MACE-MPA-0 (machine-learned potential) predicts that Cl1 Ga2 P1 [No. 187] (remark: doubtful: it includes the strain energy of another functional's geometry) has a formation energy of -0.35 eV per atom.